Simulation summary

Formula & Case & Method & log10(k$_{1}$/s⁻¹), forward step, T = 200 °C & log10(k$_{1}$/s⁻¹), forward step, T = 300 °C & log10(k$_{1}$/s⁻¹), forward step, T = 400 °C & log10 of the reverse rate coefficient in s⁻¹ per surface site at 300 °C, for unit coverages of the reacting species \\
\hline
the reaction Ru(Me-amd)* → Ru(CH3NC(CH3)NCH2)* + H* on Ru(10-11) & Me-amd: N,N'-dimethylacetamidinate & harmonic transition-state theory on RPBE//rev-vdW-DF2 & 11.7 & 12.1 & 12.3 & 4.8 \\